| crystal | symmetry | case | method | remark | result |
|---|---|---|---|---|---|
| diamond (C) | - | substitutional mercury atom (Hg_C), charge +1, spin 3/2, about Td symmetry, nucleus: C with 4 C at 1.54 to 1.56 Å, 2.56 Å from the atom with the most spin, mean of 12 alike | hybrid DFT (HSE06) | - | carbon-13 contact hyperfine coupling 3.32 MHz; anisotropic ¹³C HFC A_aniso (A∥ = A_iso + 2A_aniso) -0.39 MHz; integrated spin magnetization in the atom's Voronoi volume 0.015 electrons; local s-channel spin population (PAW-sphere projection) 0.002 electrons; l = 1 component of the spin population in the atom's PAW sphere 0.010 electrons |
| underdense amorphous InGaZnO4 of density 5.53 g/cm³ | - | In atom (bonded to 5 O; to 6 O without the defect; 2.74 Å from the defect) at an O vacancy with one H 2.5 Å away (charge -1; as H on metal; the missing O was bonded to 4 In; the metals nearest to the vacant site are In at 1.9 Å, In at 2.0 Å, In at 2.5 Å, In at 2.7 Å and Ga at 3.6 Å) | LAK on r2SCAN geometries | such values missed their lab check, which had only other elements; a learned potential made the glass; metals trap two of the electrons, and in HSE06 such forms are almost never as stable as charge +1; includes a lasting rearrangement of the glass | indium-115 quadrupolar coupling C_Q 220 MHz |
| amorphous HfO2 bearing 6.7 fluorine atoms per square nanometer | - | surface Hf atom (bonded to 3 O and 2 F, and to F of the adsorbate; 3.4 Å below the adsorbate-free surface's top heavy atom) beside reacted NF3 (split into NO (with O from the slab, with no bond to the surface) and 3 × F (on Hf)), adsorbate coverage of 0.84 per nm² | HSE06 ΔSCF on r2SCAN+rVV10 geometries | its lab check passed, but had no case like this; one small patch, and a learned potential made the glass; the surface is metastable, as it has a lower form; other products may be lower; less sure for a transition metal in a compound | ΔBE(Hf 4f7/2) vs. the substrate peak 1.21 eV |
| OH/Si(111) at 1 ML coverage (one OH on every topmost Si) | - | etch step (*Si)3Si(OH) + HF(g) + HF(g) → (*Si)2SiF(OH) + *SiH + HF(g) (HF breaking the Si-Si back bond, with a second HF as the proton's relay), in-plane cell area of 1.15 nm² | HSE06-D3(BJ)//r2SCAN+rVV10 with a CCSD(T) cluster correction | r2SCAN+rVV10 missed its lab check on barriers | activation barrier relative to the adsorbed reactants 2.42 eV; ΔE‡ measured from the separated reactants 1.01 eV; energy barrier for the back reaction from the adsorbed product complex 1.93 eV |
| amorphous In-Ga-Zn oxide (In:Ga:Zn = 2:1:3) | - | O atom (bonded to 3 In and 1 Zn; 3.07 Å from the defect) at an O vacancy holding one H (charge -1; as H on metal; the missing O was bonded to 2 In and 2 Zn; nearest metals In at 1.4 Å, In at 2.3 Å, Zn at 2.4 Å, Zn at 3.1 Å and Zn at 3.1 Å) | HSE06 on r2SCAN geometries | such values missed their lab check; a learned potential made the glass; it may ionize in a larger cell; metals trap two of the electrons, and in HSE06 such forms are almost never as stable as charge +1 | ¹⁷O quadrupole coupling constant (C_Q) 4.49 MHz |
| B1 MgO | - | vacancy-hydrogen pair (V_O–H_i), q = +1 | DFT (r2SCAN) | the H fills the vacancy | avg. Bader charge (6 Mg sites, 2.2 Å from defect center) 1.66 e; avg. Bader charge (9 O sites, 2.9 Å from defect center) -1.67 e |
| zinc-blende AlP | F-43m | copper at the aluminum position (Cu_Al), dopant-favourable growth limit, (Δμ_Cu, Δμ_Al) = (-0.08, -1.28) eV with respect to the elements | r2SCAN with HSE06 band edges + a polaron self-interaction correction | not checked against measurements | defect formation energy at the valence band maximum (q = -1) 2.72 eV; energy of defect formation with the Fermi level at the gap centre 1.58 eV |
| pristine wurtzite ZnO(10-10) | - | surface O atom (bonded to 2 Zn, and to Si of the adsorbate; 0.2 Å above the adsorbate-free surface's top heavy atom) beside reacted SiH2I2 (split into H2ISi (on O and Zn) and I (on Zn)), adsorbate coverage of 0.75 per nm² | r2SCAN on r2SCAN+rVV10 geometries | other products may be lower | ground-state Bader charge of O -1.50 e; Bader charge of O with the core hole (hole charge included) -0.90 e |
| a-Ga-Zn-O (cation ratio Ga:Zn = 1:5) | - | Zn atom (bonded to 4 O at 1.97 to 2.02 Å), melt-quench model no. 7, without defects | r2SCAN with semicore states | such values missed their lab check; a learned potential made the glass | ⁶⁷Zn quadrupole coupling C_Q (eQV_zz/h) 21.0 MHz |
| α-quartz SiO2 | P3221 | tellurium at the oxygen position (Te_O), charge +1, spin 1/2, about C1 symmetry, nucleus: O with 2 Si at 1.62 to 1.63 Å, 3.12 Å from the atom with the most spin | DD-PBE0 on HSE06 geometries | - | isotropic part of the ¹⁷O hyperfine tensor -23.1 MHz; axial component of the ¹⁷O hyperfine tensor, (A∥ − A_iso)/2 -4.59 MHz; ¹⁷O nuclear quadrupole coupling e²Qq/h -5.51 MHz; integrated spin magnetization in the atom's Voronoi volume 0.044 electrons |
| a bilayer of α-In2Se3-type In2Te3 (fourfold side up) on α-In2Se3-type In2Te3 (fourfold side down) midway between AbBcA BaCcB and AbBcA CbAaC stacking | - | sites lettered from the bottom, anions in capitals | rev-vdW-DF2 | not checked against measurements; a layer's own planes slip at some shifts, so it may keep its form only by symmetry; a layer's own planes begin to slip between the stable stackings; sensitive to the choice of valence shells | energy referenced to the AbBcA BaCcB stacking order 33.03 meV per unit cell |
| uncovered (0001) face of ruthenium | - | gain peak (mostly the C-H stretch of CH3 bonded to N; the 3rd highest in wavenumber of 4 such) in the infrared difference spectrum (after less before, reacting groups only, field normal to the surface, 20 cm-1 line width) of the step Ta(NMe2)5 → Ta(NMe2)4* + NMe2*, simulation cell of 1.0 nm² | r2SCAN+rVV10 | not checked against measurements; the product may have lower forms | IR intensity increase ΔI per cell, as one line of the same peak height 34 km/mol |
| AlH(CH3)2 on N(CH3)2-covered, Al-terminated Al3Ti(110) (N(CH3)2 coverage 3.6 nm⁻²) | - | A = 1.4 nm² | RPBE//rev-vdW-DF2 | the same calculation in rev-vdW-DF2 missed its lab check on clean surfaces; the layer rearranges into a higher form than its reference, and a lower one may exist; an adsorbed state may be short-lived; it may split as it lands | Ead (negative = bound) 0.01 eV |
| a-Ga-Zn-O (cation ratio Ga:Zn = 1:1) | - | Ga atom (bonded to 4 O; 3.70 Å from the defect) at interstitial H (charge +1; as a hydroxyl; nearest metals Ga at 2.4 Å, Zn at 2.7 Å, Ga at 2.8 Å, Zn at 2.8 Å and Ga at 3.4 Å) | LAK on r2SCAN geometries | such values missed their lab check; a learned potential made the glass; the sign means little, as η is near 1 | ⁷¹Ga quadrupolar coupling constant C_Q -12.2 MHz |
| O + Zn(CH3)2 → OH + Zn(CH2)(CH3) (abstraction, gas phase) | - | - | transition-state theory with Eckart tunneling on ωB97M-V//ωB97X-D3(BJ) | in ωB97M-V at 300 °C it's limited by collisions, so only an upper bound; overstated, as the saddle lies below the reactants; the pair may be trapped as a complex | log10 of the per-collision reaction probability at 100 °C in the high-pressure limit 0.0; log10 of the per-collision reaction probability at 200 °C in the high-pressure limit 0.0; log10 of the per-collision reaction probability at 300 °C in the high-pressure limit 0.0; log10 of the per-collision reaction probability at 400 °C in the high-pressure limit 0.0 |
| 2H-MoS2:Se (P63/mmc, 6.25% S-site substitution, [Se] = 2.3×10²¹ cm⁻³) | - | layered bulk, periodic dopants (q = 0), undoped r2SCAN+rVV10 cell, w/o SOC | LAK on r2SCAN+rVV10 geometries | not checked against measurements | shift of the valence band maximum on doping, referenced to the host atomic cores 0.005 eV; Bloch character retained by the valence band edge 100 %; Se character of the VBM 1.4 %; CBM shift upon doping, with host-core alignment -0.017 eV; conduction-band-edge spectral weight after doping 99 %; percentage contribution of selenium to the conduction band minimum (CBM) 3.1 % |
| m-ZrO2 | - | fluorine-gallium pair (F_O–Ga_Zr), O site (3 × Zr, 2.05–2.16 Å), q = -2 | DFT (r2SCAN) | - | net Bader charge of one zirconium atom located 3.1 Å from the centre of the defect 2.66 e; Bader charge of one O atom 3.2 Å from the defect center (lower value of the 2 types at that distance) -1.37 e; partial charge q from Bader analysis of one O atom 3.2 Å away from the defect center, the higher in signed value of 2 types there -1.31 e; net Bader charge of one zirconium atom located 3.3 Å from the centre of the defect 2.64 e; avg. Bader charge (2 O sites, 3.5 Å from defect center) -1.35 e; net Bader charge of one zirconium atom located 3.5 Å from the centre of the defect 2.63 e |
| C-type Y2O3 | - | silicon at the yttrium position (Si_Y), Y site with 6 O ligands, mean bond length 2.28 Å, net spin moment 1 μB when the charge is 0 and 0 μB when it is -1, metastable geometry at charge -1 | HISS | one charge is never the lowest (negative U); a lower electronic state was found; such values missed their lab check | Franck–Condon energy EFC in final charge state 0, from the ground-state geometry of initial charge state -1 0.98 eV; Huang-Rhys parameter for charge state 0, from the relaxed geometry of charge state -1 27; accepting-mode phonon energy ħΩ for charge state 0, along the 0/-1 configuration coordinate 30 meV; Franck–Condon energy EFC in final charge state -1, from the ground-state geometry of initial charge state 0 0.77 eV; Huang-Rhys parameter for charge state -1, from the relaxed geometry of charge state 0 20; accepting-mode phonon energy ħΩ for charge state -1, along the 0/-1 configuration coordinate 29 meV |
| Si0.5Ge0.5(100)-(2×1), with one Cl on each dimer atom | - | one impact of a neutral 25 eV Xe atom, incident along the normal, on a line that passes 0.53 Å from Cl 2.0 Å above the top and 1.22 Å from Ge at the top, slab at 0 K | r2SCAN molecular dynamics | the slab is thin for this impact; one trajectory, not a mean | final KE of the retained atoms (t = 715 fs) 4.55 eV; increase in potential energy at the end of the 715 fs run 9.58 eV; energy lost to the surrounding solid (modeled as damping) by the end of the simulation at 715 fs 9.03 eV |
| adsorbed CH3N → adsorbed CH3 + adsorbed N on η2-CuAl(001) with Al/Cu termination, lattice axes labelled so that b < c < a | - | - | rev-vdW-DF2 | this method missed its lab check | forward barrier Ea,fwd, referenced to the adsorbed reactant 1.90 eV |
| interfacial Zr in the Rh(111)/Al2O3(0001) coincidence interface (alpha polymorph of Al2O3, Al-terminated) | - | substituting for Rh 3.2 Å from the interface plane, one solute atom per 0.75 nm², matched at 3:1 surface cells, rotated by 30°, Al2O3 strained by -2.2% and -2.2% | DFT (r2SCAN) | not checked against measurements; an idealized interface, with no sites tried inside the Al2O3; the cell's two interfaces act on each other across the thin layer; a lower structure may exist; a lower, rearranged form isn't counted; the host has moments that may be an artifact | solute segregation energy, referenced to a substitutional site in bulk Rh (negative values favour segregation) -0.31 eV |
| amorphous In-Ga oxide (In:Ga = 1:2) | - | Ga atom (bonded to 5 O; 3.66 Å from the defect) at interstitial H (charge +1; as a hydroxyl; nearest metals Ga at 2.4 Å, In at 2.6 Å, In at 2.7 Å, In at 3.0 Å and Ga at 3.1 Å) | DFT (r2SCAN) | not checked against measurements; a learned potential made the glass; without the cell's charged background, about 0.2 eV higher per unit of positive charge; with the core hole its sign may differ | initial-state gallium 1s core-electron binding energy minus its mean value in the film without defects 0.30 eV; initial-state Ga 1s core-level shift (CLS) from the same atom's binding energy in the pristine structure 0.04 eV |
| Ta2N | P-31m | helium in an interstitial position (He_i), p(He) = 1 bar, compound formation neglected | PBEsol on rescaled r2SCAN geometries | not checked against measurements | log10 of the equilibrium concentration of dissolved He in atoms per host atom at 100 °C -69.2; log10 of the equilibrium concentration of dissolved He in atoms per host atom at 400 °C -41.1; log10 of the equilibrium concentration of dissolved He in atoms per host atom at 800 °C -28.1 |
| aqueous Zr(OH)3-OZr(OH)3 + HF2⁻ reaction (Zr–O cleavage, ZrO2 cluster model) | - | 1 further explicit water, etchant at 1 M, pathway in which the metal is attacked first by the new group | ωB97M-V/SMD//B3LYP-D4 | this method missed its lab check; in ωB97M-V/SMD it lies below a neighboring minimum, so is no barrier from that side; includes the metal's uptake of water; the metal may hold too few waters; with so few waters the separated reactants lie too high, so the etchant seems too reactive; forms with a further bridge, which can be much lower, were left out | ΔG(isolated reactants → Zr–O cleavage TS4) at 25 °C -73.8 kJ mol⁻¹ |